Computed values

- CoCp2 adsorbed on bare wurtzite ZnO(10-10), coverage 0.75 per nm², intact: r2SCAN+rVV10 (remark: the gap nearly closes, so it's sensitive to the cell and method) shortest adsorbate–surface C–Zn distance 2.36 Å, largest Co-C bond length change upon adsorption -0.059 Å, maximum adsorption-induced C–C bond length change -0.035 Å